crystal, symmetry, case, method, remark, result
second intermediate in the aqueous cleavage of the Ge-Si bond of GeH(SiH3)(OH)-SiH3 (a cluster model of SiGe) by water (helped by NH3), -, "3 further explicit waters, etchant at 1 mol/L, associative path; at this point: with the bond broken and a new group on the center", ωB97M-V/SMD//B3LYP-D4, -, intrinsic atomic orbital (IAO) charge on the Ge center 0.99 e; IAO charge q(Si) of the leaving atom -0.29 e
gaseous ZrCl2(NH2)2, -, name: diamidodichlorozirconium, binary-encounter-Bethe (BEB) theory on G0W0 levels//ωB97X-D3(BJ), not checked against measurements, peak total electron-impact ionisation cross-section 17.2 Å²; electron energy at the peak of the ionisation cross section 72 eV
LiNbO3-type TaLiO3, -, Au_i, hybrid DFT (HSE06), "a lower state may be missing; spin-orbit coupling matters here, and is left out; a less sure level; may be too deep; less sure for a partly filled d or f shell; the host's gap is unsure; the guest may have taken a host atom's site; this method missed its lab check", transition level ε(+/0) measured from the VBM 5.09 eV; transition level ε(+/0) measured down from the CBM 0.34 eV
monoclinic HfO2(001) sandwiched between Ti3AlC(001) electrodes, -, Al atom (bonded to 1 O at 1.87 Å and 7 Ti at 2.74 to 3.10 Å; 3.2 Å from the defect's centre; in the electrode's outer plane) at La on Ti's site (0.5 Å outside the electrode's outer plane) in a stack, PBEsol ΔSCF on r2SCAN geometries, atoms' shifts narrowly missed their lab check; one small model of the interface; atoms move off their sites; the stack's own moments are left out; the frozen core made Al's shifts 12% off in test molecules, Al 2p chemical shift relative to the same atom in the absence of the defect -0.23 eV; initial-state Al 2p binding energy shift relative to the same atom in the defect-free structure -0.20 eV; final-state (screening) contribution to the Al 2p binding energy shift relative to the same atom in the defect-free structure -0.03 eV
"MoF6 + GeH3 → MoF5 + GeH3F (abstraction, gas phase)", -, -, ωB97X-D3(BJ), -, "first reactant's reacting Mo–F bond length 1.82 Å; Mayer bond order of the reacting Mo-F bond in the first reactant 0.97; q(Mo) (Hirshfeld, reactant 1) 1.15 e"
amorphous Ga-Zn-O with Ga:Zn = 1:2, -, "O atom (bonded to 2 Ga and 1 Zn; 3.29 Å from the defect) at an O vacancy (charge 0; the missing O was bonded to 1 Ga and 3 Zn; nearest metals Zn at 1.4 Å, Ga at 1.7 Å, Zn at 2.5 Å, Zn at 2.7 Å and Zn at 2.8 Å)", HSE06 on r2SCAN geometries, such values missed their lab check; a learned potential made the glass, C_Q(¹⁷O) 4.65 MHz
bare Ir(111) surface, -, "ordered monolayer of the phosphonic acid C10H6F17O3P (R-PO(OH)2 → RPO3H* + ½ H2, R = 1H,1H,2H,2H-perfluorodecyl)", BEEF-vdW on rev-vdW-DF2 geometries, "not checked against measurements; a thicker slab probably binds a little more strongly; a small difference, which magnifies errors", differential reaction energy per molecule from 2.24 to 2.62 molecules/nm² (negative = favorable) -1.7 eV; differential reaction energy per molecule from 2.62 to 3.14 molecules/nm² (negative = favorable) -2.0 eV
interstitial oxygen near the 4H-SiC(11-20)/SiO2 interface, -, "d = 0.0 Å from interface 1 into a-SiO2, bonding: 3 Si (q = +2), 2 Si (q = -2)", hybrid DFT (HSE06), one site in one model; includes a wider rearrangement of the stack; the defect moves or rebonds away from this site; its depth differs with its charge; this method missed its lab check, (+2/0) charge transition level above the VBM of 4H-SiC 1.03 eV; thermodynamic charge-transition level ε(+2/0) below the conduction-band minimum of 4H-SiC 2.11 eV; (+2/0) charge transition level above the VBM of amorphous SiO2 3.44 eV; E_CBM(a-SiO2) − ε(+2/0) 4.04 eV
reaction Rh(cyclo[CH2CH2CHCHCH2CHCHCH])(acac)* → Rh(acac)* + cyclo[CH2CH2CHCHCH2CHCHCH]* on Rh(211), -, acac: acetylacetonate, harmonic transition-state theory on r2SCAN+rVV10//rev-vdW-DF2, "the same calculation in rev-vdW-DF2 missed its lab check on barriers; an adsorbate's ring lies on the surface, and has nearly left its metal; the slab's lower magnetic state isn't used", log10 of the forward rate coefficient in s⁻¹ at 200 °C 7.2; log10 of the forward rate coefficient in s⁻¹ at 300 °C 8.2; log10 of the forward rate coefficient in s⁻¹ at 400 °C 8.8
homogeneous gas-phase silylation step MoOCl3 + Si2Cl6 → MoO(SiCl3)Cl2 + SiCl4, -, -, transition-state theory with Eckart tunneling on ωB97M-V//ωB97X-D3(BJ), not checked against measurements, log10 of the per-collision reaction probability at 100 °C in the high-pressure limit -31.0; log10 of the per-collision reaction probability at 200 °C in the high-pressure limit -25.9; log10 of the per-collision reaction probability at 300 °C in the high-pressure limit -22.6; log10 of the per-collision reaction probability at 400 °C in the high-pressure limit -20.2
amorphous 4:1:1 indium-gallium-zinc oxide, -, metal with a share of the trapped electrons at interstitial H (charge -1; with two electrons trapped on metals), HSE06 on r2SCAN geometries, such values missed their lab check; a learned potential made the glass; most sites may ionize in a larger cell; some sites include a lasting rearrangement of the glass; most sites are probably less stable than at charge +1, "magnitude of the ⁶⁷Zn quadrupole coupling constant C_Q, averaged over 4 sites where the metal is Zn 30.6 MHz; smallest absolute ⁶⁷Zn NQCC (C_Q) of 4 sites with Zn in that position 17.2 MHz; max abs(C_Q) of ⁶⁷Zn over 4 sites where the atom is Zn 48.5 MHz; variability (1 SD) in the magnitude of the ⁶⁷Zn QCC (C_Q) across 4 Zn-occupied sites 15.4 MHz"
aqueous [Zn(C4H13N3)(H2O)3]²⁺, -, "octahedral, singlet, ligand bound by 3 amine N; ligand, in any protonation state: diethylenetriamine", B3LYP-D4/C-PCM with no outer waters, -, maximum harmonic vibrational wavenumber 3840 1/cm
Si, -, "Fe_i-Au_Si complex, charge 0, spin 3/2, about Cs symmetry, nucleus: Fe with 9 Si at 2.40 to 2.91 Å and 1 Au at 2.56 Å, part of the defect and with the most spin", DD-PBE0 on HSE06 geometries, -, local spin population from Voronoi analysis 2.516 electrons
interstitial H near the interface of amorphous Al2O3 on SnO(001), -, "5.3 Å into SnO off interface 2, relaxed to 1 O bond(s) at charge +1 and to 2 Sn bond(s) at charge -1", HSE06+D3(BJ), one site in one model, "M_tot (spin) for charge state -1 0.00 μB; length of the shortest bond formed by the H atom, with Sn, charge state -1 1.853 Å; IAO atomic charge of H for the defect in charge state -1 -0.24 e"
polar o-HfO2 with 6.25% of the cations replaced by Y and 1.56% of the O sites left vacant as compensation, -, "epitaxially strained to the (111) plane of the polar phase at 0% biaxial strain, in its own lowest-energy orientation, single Hf30Y2O63 SQS", r2SCAN+rVV10, -, average Bader charge of Y 2.24 e; average Bader charge of Hf 2.73 e; average Bader charge of O -1.37 e
the gas-phase dissociative electron attachment e⁻ + ScCl2(OSiMe3) → ScCl(OSiMe3) + Cl⁻, -, -, ωB97M-V//ωB97X-D3(BJ), not checked against measurements, thermodynamic threshold energy at 0 K 1.66 eV
neighbouring Nb_W + C_Se defect pair in a free-standing 2H-WSe2 monolayer, -, -, hybrid DFT (HSE06), such values missed their lab check, transition level ε(+/0) measured from the VBM -0.07 eV; transition level ε(+/0) measured down from the CBM 2.15 eV; (+1/0) transition level referenced to vacuum -5.55 eV; transition level ε(0/-) measured from the VBM 0.71 eV; transition level ε(0/-) measured down from the CBM 1.37 eV; (0/-1) transition level referenced to vacuum -4.77 eV
diffusion of the pair of substitutional Cu and a vacancy on Ta sites along the (10-12) twin boundary in WC-type TaN, -, -, DFT (r2SCAN), not checked against measurements; the defect probably lies lower away from the boundary; not relaxed in its magnetic state, segregation energy referenced to the identical defect in bulk TaN (negative values favor segregation) -1.40 eV
ferroelectric orthorhombic (Pca2_1) HfO2 (001) film sandwiched between short-circuited VO2-terminated SrVO3(001) electrodes, -, "film thickness 8 cation planes, cubic perovskite SrVO3 matched to the film, single-domain model with abrupt interfaces, polarization counted from cubic fluorite", r2SCAN+rVV10, not checked against measurements; the electrode is strained by up to 7.2%; an electrode reconstructed; sensitive to spin, out-of-plane internal field E_int in the film (positive if parallel to the polarization) 4.9 MV/cm
α-quartz SiO2, "P3221, No. 154", "Zr_Si-As_Si complex, charge 0, spin 1/2, about C1 symmetry, nucleus: O with 1 Si at 1.63 Å and 1 As at 1.75 Å, 1.75 Å from the atom with the most spin", hybrid DFT (HSE06), this charge is never the stable one, p-orbital spin population in the atom's PAW sphere 0.043 electrons
"SiBr2CH3 on ZrSi2(021) (axes c < a < b), Si termination", -, -, optB88-vdW//rev-vdW-DF2, the same calculation in rev-vdW-DF2 missed its lab check, "formation energy (gas-phase reference states: CH4, SiH4, HBr, H2) -2.76 eV"
AlRu, "Pm-3m, No. 221", "Be_Ru, element-rich limits at μi = μi(pure element) or where a vacancy formation energy reaches zero, other compounds neglected", DFT (r2SCAN), not checked against measurements, "solution energy of Be under Ru-rich conditions, relative to bulk Be 0.77 eV; solution energy of Be under Al-rich conditions, relative to bulk Be -0.65 eV"
0.5 ML O(3-fold hollow)/Mo(110)-(2×1), -, "surface Mo atom (bonded to 2 O and 10 Mo, and to N of the adsorbate; 1.0 Å below the adsorbate-free surface's top heavy atom; one of 2 alike) beside reacted Zr(NEtMe)4 (split into C9H24N3Zr (on Mo and O) and C3H8N (on Mo)), adsorbed at a surface density of 0.55 × 10¹⁴ per cm²", RPBE ΔSCF on r2SCAN+rVV10 geometries, "its lab check passed, but had no case like this; other products may be lower", "Mo 3d5/2 core-level binding energy (CLBE, Fermi-level reference, aligned to one measured peak) 228.30 eV; Mo 3d5/2 CLS relative to the substrate component 0.41 eV"
pristine monoclinic HfO2(001), -, "etch step SF4(g) → F (on 1 Hf) + F (on 2 Hf) + SF2 (on 1 O), with the surface's Hf-O parted (SF4 breaking its S-F bond), 1.06 nm^2 surface supercell", r2SCAN+rVV10, "the surface is metastable, as it has a lower form", ZPE correction to the reaction energy (separated reactants → product) 0.03 eV
hydroxylated monoclinic ZrO2(-111) surface (4.5 bridging OH/nm²), -, "surface Zr atom (bonded to 6 O, and to O of the adsorbate; 1.2 Å below the adsorbate-free surface's top heavy atom) beside intact adsorbed SiMe3(OMe), adsorbed at a surface density of 0.75 × 10¹⁴ per cm²", r2SCAN ΔSCF on r2SCAN+rVV10 geometries, "its lab check passed, but had no case like this; its calibration, in a metal, may not carry over; a bond of the surface opens; less sure for a transition metal in a compound", "Zr 3d5/2 binding energy (referenced to the vacuum level of the adsorbate-free surface, calibrated to one measured line) 186.45 eV"
TiN, "Fm-3m, No. 225", "(100) cleavage with Fe replacing Ti atoms at the fracture plane, 1 Fe per 4 primitive 2D cells (2.79 nm⁻²), neutral cell, 2.12 Å interlayer gap at the cut, mixed Ti/N termination on both sides, unseparated crystal containing Fe", DFT (r2SCAN), -, "q_Bader(Fe) 1.25 e; minimum Fe-N distance 2.147 Å; Fe site moment, m(Fe) 3.37 μB; sheet-normal dilatation 0.03 Å"
YAG (Al5Y3O12), -, Bi_Y, DFT (r2SCAN), -, Bader charge of the Bi atom in charge state +2 2.52 e; Bader charge of the Bi atom in charge state +1 2.22 e; Bader charge of the Bi atom in charge state 0 2.00 e
MoC, P-6m2, "Au migration by the vacancy mechanism, on C's site, paired with a vacancy of C", optB86b-vdW on r2SCAN geometries, not checked against measurements; the host rearranges differently round the pair and the lone vacancy, solute–vacancy binding enthalpy at 0 K (positive when the pair is bound) 0.84 eV
Si2N2O, Cmc21, "B on Si's site next to O on N's site, in its lowest form at each charge", DD-r2SCAN, not checked against measurements, "transition level ε(+/0) measured from the VBM 0.91 eV; ∂(ε(+1/0) − E_VBM)/∂P 9 meV/GPa; d(EC − ET)/dp, +1/0 level 54 meV/GPa"
"fluorinated α-Al2O3(0001), with 10.2 F per nm²", -, "reaction Al* + CH3CN(g) → Al(CH3CN)* at a top Al atom (originally bonded to 3 F and 3 O), in a rebuilt form of the surface, 1.37 nm² cell", ωB97M-V//r2SCAN+rVV10, "not checked against measurements; the surface has many rebuilt forms, and lower ones may exist", reaction energy of ligand uptake -2.00 eV
3C polytype of SiC (F-43m) in which selenium substitutes for 1.56% of the carbon atoms (7.6×10²⁰ dopants per cm³), -, "periodically repeated neutral dopants, lattice constants fixed at the undoped r2SCAN values, no SOC", TASK on r2SCAN geometries, the same calculation in HSE06 missed its lab check, "calculated carrier-induced bandgap shift at matched electron density (undoped host, uniform neutralising background) -0.045 eV; optical effective mass m*_opt of the dopant-free host with as many extra electrons and a uniform neutralizing background 0.346 m0; unscreened ωp of the jellium-compensated pristine host at equal electron concentration 2.45 eV"
Nb_4 on unpassivated Ge(100) p(2×2) (buckled-dimer reconstruction), -, "most favorable adsorption geometry found, cluster unreacted with the surface", rev-vdW-DF2, the same calculation in r2SCAN+rVV10 missed its lab check; an atom lies within the surface; the flat form isn't level, formation energy per atom relative to the bulk metal 0.79 eV